At the r²SCAN level, Sr5Si3F [I4/mcm] shows a rigidity modulus of 27 GPa and a Young's modulus of elasticity of 66 GPa.
According to r²SCAN, Hf$_2$ReIr [Fm$\bar{3}$m, #225] has a mean atomic volume of 17.3 Å3/atom.
At the r²SCAN level, CaTi(BO$_3$)$_2$ [R$\bar{3}$, #148] shows a net spin moment of 0.00 μ_B/atom.
According to RPBE, a (100)-oriented Co$_3$SbTe$_3$Se$_2$ surface [P2$_1$, #4] (slab: large) has a RPBE adsorption energy of Cl of -0.17 eV.
At the r2SCAN+rVV10 level, CuInSiS4 [I-4] shows a mean atomic volume of 20.6 Å3/atom.
According to r²SCAN, a (010)-oriented GaAl$_2$P$_3$ surface [Cc, #9] has a surface energy of 0.96 J m⁻².
According to r²SCAN, Ca2PtHfSi2O10 [P-1] has a mean atomic volume of 12.2 Å3/atom.
At the GGA-PBEsol level, Co$_2$GeSi [P2$_1$, #4] (compare: mixture) shows a PBEsol band gap of 0.00 eV.
According to r2SCAN+U, SrCa$_{15}$YCu$_{31}$O$_{64}$ [P1, #1] has an energy relative to the most stable decomposition products of 21 meV atom⁻¹.
According to r²SCAN, FeTiN$_2$ [R3m, #160] has an E$_{form}$ of -0.99 eV/atom.
According to HSE, BiAs$_3$O$_6$ [P$\bar{1}$, #2] has a mean atomic volume of 18.5 Å3/atom.
According to r²SCAN, Mn2CoGe [Imm2] has a lowest energy change on exchanging the positions of two dissimilar atoms of 0.20 eV.
At the r2SCAN+rVV10 level, RbBi$_2$ [P6$_3$/mmc, #194] shows a bulk modulus of 33 GPa.
At the r2SCAN+D4 level, WTe$_2$ [Pnma, #62] shows a mean atomic volume of 26.6 Å3/atom.
At the r2SCAN, averaged at 300 K, over all directions level, CaSnF$_6$ [R$\bar{3}$, #148] shows an avg. m$_h$* of 32.10 m0.
At the r2SCAN+rVV10 level, BiTa$_6$O$_{10}$(AsO$_4$)$_5$ [P1, #1] shows a mean atomic volume of 12.3 Å3/atom.